Computed values

At the HSE06 hybrid DFT level, the (H_i–V_O) defect complex in monoclinic zirconia (charge -2, spin 1/2, on the O site with 4 Zr at a mean 2.21 Å, about C1 symmetry, nucleus: Zr with 6 O at 2.08 to 2.27 Å, 3.44 Å from the atom with the most spin) shows a site spin magnetisation (Voronoi-cell integration) of 0.130 electrons, a N_s↑ − N_s↓ in the atom's PAW sphere of 0.013 electrons, a p-orbital spin population in the atom's PAW sphere of 0.003 electrons and a d-orbital spin population in the atom's PAW sphere of 0.071 electrons.

According to RPBE//rev-vdW-DF2, the reaction Ti(CH3)* + H* → Ti* + CH4* on Si-terminated C54-TiSi2(111) (remark: the saddle is only one stage's, and another may be higher; DFT didn't follow the whole path) has an activation energy E_a (reference: reactants adsorbed separately) of 0.39 eV.

According to r²SCAN+rVV10, isolated In atom on defective free-standing ML 1T-SnS2 (one V_S, upper S sublayer) (adatom binding site reached from the lower side) (remark: this method missed its lab check) has an atom height above the monolayer mid-plane of -3.67 Å.

At the ωB97M-V without VV10//ωB97X-D3(BJ) level, gaseous AlMe(OSiMe3) (name: methyl(trimethylsiloxo)aluminium) (remark: not checked against measurements) shows an isotropic static electronic polarizability of 17.6 Å^3.

According to ωB97M-V/SMD//B3LYP-D4 with 12 explicit outer waters and a learned potential's vibrations, the aqueous conversion of [TaOCl(OH)3(H2O)]⁻ (octahedral, singlet) to [TaCl(OH)5]⁻ (octahedral, singlet) (balanced by liquid water) (remark: not checked against measurements; unsure by about 10 kJ/mol) has a change in standard Gibbs free energy at 25 °C of 8.0 kJ/mol.

According to r²SCAN on r²SCAN+rVV10 geometries, a surface O atom (bonded to 2 Al; 4.2 Å below the adsorbate-free surface's top heavy atom) beside intact adsorbed ZrCl4 on non-crystalline Al2O3 carrying 7.2 fluorine atoms per nm² of surface (surface coverage 0.90 nm⁻²) (remark: one small patch, and a learned potential made the glass; the surface is metastable, as it has a lower form; a bond of the surface opens) has a Q_Bader of O (ground state) of -1.66 e and a final-state Bader charge of O, including the core-hole charge of -0.94 e.

At the rev-vdW-DF2//r²SCAN+rVV10 level, MeNH2 adsorbed on Si(100)-(2×1), with one OH and one H on each dimer, and every OH on the same side of the row (adsorbed as the whole molecule, 0.85 per square nanometre) (remark: not checked against measurements) shows an adsorption energy, negative when adsorption is favourable of -0.80 eV.

According to r2SCAN meta-GGA, a Zn atom (bonded to 3 O and 1 H; to 4 O without the defect; 1.89 Å from the defect) at an O vacancy holding two H (charge 0; as two H on metals; the missing O was bonded to 2 Ga and 2 Zn; nearest metals Ga at 1.8 Å, Zn at 2.1 Å, Ga at 2.7 Å, Zn at 2.7 Å and Zn at 3.6 Å) in amorphous InGaZnO4 of low density (5.24 g/cm³) (remark: such values missed their lab check; a learned potential made the glass; includes a lasting rearrangement of the glass; the sign means little, as η is near 1) has an electric quadrupole interaction constant C_Q(⁶⁷Zn) of -27.4 MHz and an EFG asymmetry parameter η of 0.99.

At the RPBE level, nickel monoaluminide [Pm-3m, cubic] (under hydrostatic tension) (remark: not checked against measurements; in r2SCAN an instability sets in before the peak) shows an ideal hydrostatic tensile strength (first maximum of the true stress) of 24.3 GPa and a mean linear engineering strain at peak stress of 14 %.

At the r2SCAN meta-GGA level, interstitial oxygen in a monoclinic HfO2(001) stack between TiN(111) electrodes (interface #2, 1.3 Å from the electrode's outermost atomic layer, 6.3×10¹³/cm²) (remark: one site in one model) shows a number of electrons the electrode gains from the defect, from Bader analysis of -0.72, a closest-neighbor bond length of the O atom, to Ti of 2.06 Å and an oxygen Bader charge of -1.42 e.

According to r2SCAN meta-GGA, regular O atom near the a-HfO2/a-In3GaZn2O8 interface (6.4 Å into the amorphous In3GaZn2O8 from interface 1, total charge +1, reaction: O-H → H on another O, sought towards the channel's middle) (remark: one path at one site in one model; may include a change elsewhere in the stack; only H's modes are counted; not checked against measurements) has a zero-point energy contribution to the forward reaction barrier for hydrogen (¹H) of -0.141 eV, a ΔE_ZPE‡ (forward, D) of -0.100 eV, a zero-point correction to the reverse barrier with hydrogen of -0.124 eV, a zero-point vibrational energy correction to the reverse activation barrier, deuterium isotope of -0.088 eV, a ZPE correction to the reaction energy (H) of -0.016 eV and a ΔE_ZPE (reaction, D) of -0.012 eV.

At the r²SCAN+rVV10 level, H2 adsorbed on amorphous Si3N4 with 4.3 NH2 and 4.3 NH per nm², carrying the product of Ru(tmm)(CO)3 → Ru(tmm)(CO)2* + CO (cell footprint 1.16 nm²) (remark: not checked against measurements; one patch of a glass that a learned potential made; the slab has a lower form) shows a molecular adsorption energy (negative if bound) of -0.10 eV.

At the HSE06-D3(BJ)//r²SCAN+rVV10 level, MoOCl4 adsorbed on a-SiO2 (4.1 Si-CH3/nm²) (cell footprint 1.45 nm²) (remark: not checked against measurements; one patch of a glass that a learned potential made; the slab may have a lower form) shows a molecular adsorption energy (negative if bound) of -0.83 eV.

According to RPBE on rescaled r²SCAN geometries, a free-standing 0.76 nm thick (110) film of Cu [Fm-3m] (6 atomic layers, with 5.5 N atoms/nm² adsorbed in an ordered layer on the top face, 300 K, current along [001]) (remark: not checked against measurements) has a ballistic conductance per unit width at E − E_F = -0.2 eV of 5.89 G₀/nm, a ballistic conductance per unit width at E − E_F = -0.1 eV of 5.59 G₀/nm, a ballistic conductance per unit width at E − E_F = +0.1 eV of 5.16 G₀/nm and a ballistic conductance per unit width at E − E_F = +0.2 eV of 5.81 G₀/nm.

According to transition-state theory on r²SCAN+rVV10, MoO2Cl2 adsorbed on a full inhibitor layer of pyridine (bound by pyridine → C5H4N* + ½ H2; 4.5 per nm²) on pristine (100) surface of TiN (cell footprint 1.78 nm²) (remark: not checked against measurements; the adsorbed precursor is ionized, so this holds only at about one per cell; with estimated vibrations) has an Arrhenius E_a for molecular desorption at 400 °C of 1.07 eV, a log₁₀ of the Arrhenius prefactor for desorption of the intact molecule, in s⁻¹, at 400 °C of 16.4, a decadic logarithm of the molecular desorption rate constant in s⁻¹ at 250 °C of 6.1, a decadic logarithm of the molecular desorption rate constant in s⁻¹ at 400 °C of 8.5 and a decadic logarithm of the molecular desorption rate constant in s⁻¹ at 550 °C of 9.9.

At the a collision-limit estimate on PBE0-D3(BJ) level, the gas-phase reaction SiMe3(NCO) → SiMe3 + NCO (remark: not checked against measurements) shows a log10 of the upper-bound first-order rate constant (s⁻¹) in the high-pressure limit at 200 °C of -37.7, a log10 of the upper-bound first-order rate constant (s⁻¹) in the high-pressure limit at 300 °C of -27.9 and a log10 of the upper-bound first-order rate constant (s⁻¹) in the high-pressure limit at 400 °C of -21.0.

At the PBE0-D3(BJ)//ωB97X-D3(BJ) level, the Fe(C2H4)(CO)2 + CO dissociation channel of the isolated Fe(C2H4)(CO)3 molecule (remark: not checked against measurements; a ground state's spin is unsure) shows a BDE at 0 K of 1.18 eV.

At the rev-vdW-DF2//r²SCAN+rVV10 level, the reaction HfCp(NMe2)3 → C11H22HfN3* + H* (by C-H scission; HfCp(NMe2)3 = (cyclopentadienyl)tris(dimethylamido)hafnium) at a full inhibitor layer of acetic acid (bound by AcOH → C2H3O2* + ½ H2; 7.4 per nm²), less one molecule per cell, on clean W(110) surface (cell footprint 1.48 nm²) (remark: not checked against measurements; a product has no bond to the surface, and might desorb) shows a reaction energy to the adsorbed products, relative to the separated reactants of 0.69 eV.

According to r²SCAN + T-matrix and Boltzmann transport, As on Ga's site in α-Ga2O3 [R-3c] (charge +2, no free-carrier scattering, averaged over directions) (remark: this method missed its lab check on dopants that give free carriers; the defect's scattering is probably a little low) has a κ_L at 300 K with 1 × 10¹⁷ defects/cm³ of 16.3 W/mK, a lattice component of the thermal conductivity at 300 K with 1 × 10¹⁸ defects per cm³ of 16.3 W/mK, a lattice thermal conductivity at 300 K for a defect concentration of 1 × 10¹⁹ cm⁻³ of 16.2 W/mK, a κ_latt(300 K) at a defect concentration of 1×10²⁰ cm⁻³ of 15.4 W/mK and a lattice thermal conductivity κ_L (300 K, 1e21 defects/cm³) of 11.4 W/mK.

According to ωB97X-D3(BJ), the gas-phase abstraction Cu(dmap)2 + H → Cu(CH3N(CH2)CH2CH(CH3)O)(dmap) + H2 (dmap: 1-dimethylamino-2-propoxide) (remark: spin-contaminated) has a Δ‡S at 298 K and 1 bar (singlet PES, referenced to separated reactants) of -99.8 J/(mol K) and a ΔZPVE from the separated reactants to the singlet TS of -2.9 kJ/mol.

At the r2SCAN meta-GGA level, an O atom (bonded to 3 In and 1 Ga; 2.68 Å from the defect) at an O vacancy holding one H (charge +1; as H on metal; the missing O was bonded to 2 In, 1 Ga and 1 Zn; nearest metals Zn at 1.8 Å, In at 2.0 Å, In at 2.1 Å, Ga at 2.8 Å and Ga at 3.5 Å) in amorphous phase of In-Ga-Zn-O with 3:1:2 cation stoichiometry (remark: not checked against measurements; a learned potential made the glass; without the cell's charged background, about 0.2 eV higher per unit of positive charge; with the core hole its sign may differ) shows an O 1s binding energy shift in the initial-state approximation, relative to the O mean in the pristine film of 0.38 eV and a ΔE_B(O 1s, initial state) with respect to the same site in the defect-free cell of -0.12 eV.

At the LAK on r²SCAN geometries level, an O atom (bonded to 3 In and 1 Ga at 1.89 to 2.44 Å) in amorphous phase of In-Ga-Zn-O with 3:1:1 cation stoichiometry (pristine, quenched model 1) (remark: such values missed their lab check; a learned potential made the glass) shows a ¹⁷O quadrupole coupling constant (C_Q) of 1.98 MHz.

According to PBEsol + Landauer transport, substitutional W on Sc sites at the Σ5 (210)[001] STGB in L1₂ Al3Sc (0.89 at/nm² of solute) (remark: the same calculation in r2SCAN missed its lab check on pure metals' clean boundaries; may not be converged) has an excess specific resistance relative to the clean boundary of 0.14 fΩ m², an ASR (area-specific resistance) of 1.62 fΩ m², a mean electron reflection probability of 48.4 % and a ballistic Landauer conductance per unit area of 0.2985 ×10¹⁵ S/m².

According to r²SCAN+rVV10, the reaction P=O + H2O → P(OH)-OH of one molecule with one P=O bond in phosphosilicate glass with one P to eight Si (modelled as Si32P4O74) (at one 1.46 Å bond picked as typical, with the attacked P bonded to 4 O, and the double bond's O to 1 P, at the transition state) (remark: the glass is a bond-switching model) has an imaginary frequency ν‡ with the rest of the glass network frozen of 957 cm^-1, a distance from the attacked P to the double bond's O of 1.55 Å, a d(P–O) between the attacked atom and the O from the molecule of 2.04 Å, a separation between the incoming molecule's O and the transferred H of 1.32 Å and a distance from the double bond's O to the transferred H of 1.14 Å.